DFT results

Crystal  Symmetry  System  Functional  Remark  Result
VIr2Zn  P4/mmm  at 8 GPa  DFT (PBEsol)  -  near-Fermi-level density of states (DOS, window half-width ≈ 0.2 eV) 0.726 states/eV per atom; ⟨vF⟩ 5.198 10⁵ m/s
HgIn₄SeTe₂  P2/m  external pressure of 4 GPa  HSEsol  doubtful: differences from other cells or methods may come from unequal k-meshes, smearings or other settings  near-Fermi-level density of states (DOS, window half-width ≈ 0.2 eV) 0.316 states/eV per atom